CaAuAg (Imm2) | HSE06 | wavenumber of the lowest-lying optical phonon at the Brillouin zone centre (negative if imaginary) 49.23 1/cm
Br<sub>6</sub>VZr (No. 162) | r2SCAN+D3(BJ) (remark: doubtful) | directionally averaged hole effective mass (harmonic mean) 9.129 mₑ
NbZr2Zn3 (P4/mmm) | SOGGA | near-Fermi-level density of states (DOS, window half-width ≈ 0.2 eV) 0.639 states/eV per atom
Al<sub>4</sub>GaN<sub>5</sub> (No. 87), +1% uniaxial strain along [001] | PBEsol | strain energy E<sub>s</sub> 0.814 meV/atom | uniaxial tensile stress (negative in compression) 3.116 GPa
CuGaNiRh (No. 216) | r²SCAN | near-Fermi-level density of states (DOS, window half-width ≈ 0.2 eV) 0.362 states/eV per atom | ⟨v<sub>F</sub>⟩ 4.951 10⁵ m/s
CNNb<sub>2</sub> (No. 38) | r²SCAN | E<sub>form</sub> -0.81 eV per atom
HfPd (No. 51) | vdW-DF-cx | near-Fermi-level density of states (DOS, window half-width ≈ 0.2 eV) 0.981 states/eV per atom | ⟨v<sub>F</sub>⟩ 4.024 10⁵ m/s
AlAs<sub>4</sub>Ga<sub>2</sub>In (No. 25), +2.4% biaxial strain in the (100) plane | r2SCAN+D3(BJ)-ATM | calculated electronic band gap 0.61 eV